Formula & Space group & Theory & Result & lab value \\
\hline
UBi2Cs2S6 & C2/m & r²SCAN+rVV10 shifted to the HSE06 gap & n∞ 2.32; optical permittivity ε_opt 5.37; real refractive index (589 nm) 2.43; long-wavelength birefringence 0.212; birefringence (λ = 589 nm) 0.259; direct absorption edge (α = 1 μm⁻¹) 3.18 eV & - \\
Np2PbRb3O9 & P-3m1 & r²SCAN shifted to the HSE06 gap & n∞ 2.58; optical permittivity ε_opt 6.64; real refractive index (589 nm) 3.70; long-wavelength birefringence 0.041; birefringence (λ = 589 nm) 0.052; direct absorption edge (α = 1 μm⁻¹) 1.13 eV & - \\
C15H15F2N3O4S & P-1 & r²SCAN+rVV10 shifted to the HSE06 gap & n∞ 1.83; optical permittivity ε_opt 3.36; real refractive index (589 nm) 1.96; long-wavelength birefringence 0.586; birefringence (λ = 589 nm) 0.845; direct absorption edge (α = 1 μm⁻¹) 2.93 eV & - \\
orthorhombic LaInO3 & Pnma & r²SCAN shifted to the HSE06 gap & n∞ 2.04; optical permittivity ε_opt 4.18; real refractive index (589 nm) 2.09; long-wavelength birefringence 0.031; birefringence (λ = 589 nm) 0.032; V-number 34 & - \\
XeF4 & P2_1/c & r²SCAN+rVV10 shifted to the HSE06 gap & n∞ 1.76; optical permittivity ε_opt 3.10; real refractive index (589 nm) 1.80; long-wavelength birefringence 0.369; birefringence (λ = 589 nm) 0.398; V-number 28 & - \\
MgBr2·2H2O & C2/m & r²SCAN+rVV10 shifted to the HSE06 gap & n∞ 1.68; optical permittivity ε_opt 2.82; real refractive index (589 nm) 1.70; long-wavelength birefringence 0.080; birefringence (λ = 589 nm) 0.082; V-number 44 & - \\
In3PS3 & Pmn2_1 & r²SCAN+rVV10 shifted to the HSE06 gap & n∞ 2.50; optical permittivity ε_opt 6.23; real refractive index (589 nm) 2.73; long-wavelength birefringence 0.050; birefringence (λ = 589 nm) 0.016; direct absorption edge (α = 1 μm⁻¹) 2.15 eV & - \\
NiBa2PoO6 & C2/m & r²SCAN+U shifted to the HSE06 gap & n∞ 2.16; optical permittivity ε_opt 4.65; real refractive index (589 nm) 2.32; long-wavelength birefringence 0.046; birefringence (λ = 589 nm) 0.032; direct absorption edge (α = 1 μm⁻¹) 2.43 eV & - \\
AgCs3Te2O8 & P-3m1 & r²SCAN shifted to the HSE06 gap & n∞ 1.80; optical permittivity ε_opt 3.22; real refractive index (589 nm) 1.84; long-wavelength birefringence 0.022; birefringence (λ = 589 nm) 0.021; V-number 23 & - \\
Rb2Co(SO4)2·6H2O & P21/c & r²SCAN+U shifted to the HSE06 gap & n∞ 1.51; optical permittivity ε_opt 2.28; real refractive index (589 nm) 1.52; long-wavelength birefringence 0.012; birefringence (λ = 589 nm) 0.012; V-number 80 & refractive index 1.489 (single crystal, at 656 nm, middle principal value), size of the birefringence 0.0155 (monoclinic Tutton's salt, single crystal, at 589 nm) \\
Gd2Hf2O7 & Fd-3m & r²SCAN shifted to the HSE06 gap & n∞ 2.02; optical permittivity ε_opt 4.08; real refractive index (589 nm) 2.05; V-number 44; direct absorption edge (α = 1 μm⁻¹) 5.58 eV; calculated blueshift of the absorption onset from the bandgap 0.58 eV & - \\
BiRaKTeO6 & P4/nmm & r²SCAN shifted to the HSE06 gap+SOC & n∞ 2.14; optical permittivity ε_opt 4.58; real refractive index (589 nm) 2.24; long-wavelength birefringence 0.016; birefringence (λ = 589 nm) 0.021; direct absorption edge (α = 1 μm⁻¹) 3.55 eV & - \\